DFT results

r2SCAN gives Si: silicon with 2 C and 1 O added, and 1 Si removed, structure e55f40 an energy from the start of -0.62 eV.